With r²SCAN+rVV10, we obtain for the reaction Al-O + HF → Al-F + H-O of one molecule with one Al-O bond in amorphous Al2SiO5 (at one 1.72 Å bond picked for a low transition state, with the attacked Al bonded to 4 O, and the leaving O to 1 Si and 1 Al at an angle of 121° to the bond, with the molecule beside it, before it reacts) (remark: a learned potential made the glass) a net Bader charge of the aluminum atom under attack of 2.51 e, a Bader charge on the leaving O atom of -1.60 e, a net Bader charge on the reacting molecule's F of -0.84 e and a Bader charge on the transferred H atom of 0.77 e.
With r2SCAN, we obtain for the 10 O atoms (those within 4 Å of the defect) at an O vacancy holding one H (charge +1; as H on metal; the missing O was bonded to 1 Ga and 2 Zn; nearest metals Ga at 1.8 Å, Zn at 2.0 Å, Zn at 2.5 Å, Zn at 3.5 Å and Zn at 3.7 Å) in amorphous In-Ga-Zn oxide (In:Ga:Zn = 1:1:2) (remark: not checked against measurements; a learned potential made the glass; without the cell's charged background, about 0.2 eV higher per unit of positive charge) a mean initial-state chemical shift in O 1s binding energy with respect to the same sites in the defect-free host of 0.19 eV.